Simulation summary

With rev-vdW-DF2//r2SCAN+rVV10, we obtain for the reaction HF(g) → HF(surface, split or whole) on otherwise bare anatase TiO2(001) slab carrying 5.5 adsorbed HF per nm² (surface area of 1.28 nm² per cell) (remark: not checked against measurements; a rebuilt layer, which a real surface needn't reach; the starting surface has a lower form) an average reaction energy from zero to this coverage of -1.61 eV and a mean energy of reaction for raising the coverage from 3.1 per nm² to this value of -1.07 eV. With rev-vdW-DF2, we obtain for Cl in-diffusion at Si-terminated tetragonal WSi2(112) (θ = 1.2 Cl atoms nm⁻², penetration from the preferred surface site to the preferred site 2.15–4.3 Å deep) (remark: not checked against measurements; the saddle leads to a state with a displaced host atom) an overall activation energy (no ZPE) of 9.56 eV. With harmonic transition-state theory on r2SCAN+rVV10//rev-vdW-DF2, we obtain for the reaction Mo(CH2CHCH2)Cp(CO)2* → Mo(cyclo[CCHCHCHCH])(CH2CHCH2)(CO)2* + H* on Mo(321) precovered with 6.6 CO per nm² (in-plane cell area 1.67 nm²) (remark: the same calculation in rev-vdW-DF2 missed its lab check on clean surfaces' barriers; the barrier may be far too high, as the path may not begin at the reactant's lowest pose; the barrier may be too low, as DFT didn't follow the whole path; any barrier to entering the layer is left out; may be too fast, as any rise to the separated fragments isn't counted) a log10(reaction probability per collision from the gas) at 300 °C, site blocking by the layer ignored of 0.0. Calculations on the reaction W(CO)5* → W(CO)4* + CO* (further dissociation; following W(CO)6 → W(CO)5* + CO*; the grafted W is bonded to three Co of the surface) on clean Co(0001) (A = 0.84 nm² per surface cell) with r2SCAN+rVV10 (remark: the saddle may be that of another motion) yield a ΔZPE of the activation barrier, relative to the path's initial state of -0.01 eV.